## cubic Al₂NiRh (110) (space group #225), 8.3 Å thick film
HSE03+SOC results
electronic density of states near the Fermi level (within about 0.2 eV): 0.324 states/eV per atom

## W5As4 (space group I4/m), (110) surface, 6.8 Å film
HSE06 hybrid DFT results
electronic density of states near the Fermi level (within about 0.2 eV): 0.376 states/eV per atom

## Ge5Si4C (space group R3m)
DFT-LDA results
electronic density of states near the Fermi level (within about 0.2 eV): 0.066 states/eV per atom

## tetragonal MoSnTi (110) (space group #139), 8.9 Å thick film
SCAN+rVV10 results
electronic density of states near the Fermi level (within about 0.2 eV): 0.943 states/eV per atom

## tetragonal Fe₂SnU₂ (100) (space group #127), 3.6 Å thick film
DFT-LDA results
electronic density of states near the Fermi level (within about 0.2 eV): 2.446 states/eV per atom
near-EF spin polarization: 58.01 %

## tetragonal InIrY₂ (110) (space group #123), 9.7 Å thick film
r²SCAN+SOC results
electronic density of states near the Fermi level (within about 0.2 eV): 0.640 states/eV per atom

## Ni3Si (space group Pm-3m), (311) surface, 4.2 Å film
HSE06 hybrid DFT results
electronic density of states near the Fermi level (within about 0.2 eV): 0.400 states/eV per atom

## trigonal AuPt₂ (0001) (space group #164), 20.9 Å thick film
WC results
electronic density of states near the Fermi level (within about 0.2 eV): 1.198 states/eV per atom

## cubic HgYb (110) (space group #221), 10.4 Å thick film
r2SCAN meta-GGA results
remark: doubtful
electronic density of states near the Fermi level (within about 0.2 eV): 2.025 states/eV per atom

## trigonal In₂La₃Zn (112̄0) (space group #164), 8.1 Å thick film
N12 results
electronic density of states near the Fermi level (within about 0.2 eV): 1.274 states/eV per atom

## tetragonal Ge₂NY₄ (001) (space group #139), 7.5 Å thick film
TM results
electronic density of states near the Fermi level (within about 0.2 eV): 0.751 states/eV per atom

## Ti4In2C (space group I41/amd), (001) surface, 6.4 Å film
MS-B86bl results
electronic density of states near the Fermi level (within about 0.2 eV): 0.914 states/eV per atom

## tetragonal CoHfSi₂Zr (100) (space group #119), 5.7 Å thick film
GGA-PBEsol results
electronic density of states near the Fermi level (within about 0.2 eV): 0.907 states/eV per atom
maximum site-projected spin moment: 0.000 Bohr magnetons

## tetragonal Ag₄Au (101) (space group #139), 8.5 Å thick film
GGA-PBEsol results
electronic density of states near the Fermi level (within about 0.2 eV): 0.307 states/eV per atom

## cubic BIr₆Zr₂ (111) (space group #225), 4.6 Å thick film
GGA-PBEsol results
electronic density of states near the Fermi level (within about 0.2 eV): 0.734 states/eV per atom

## tetragonal Ge₂La₂NSc₂ (100) (space group #139), 10.9 Å thick film
GGA-PBEsol results
electronic density of states near the Fermi level (within about 0.2 eV): 0.754 states/eV per atom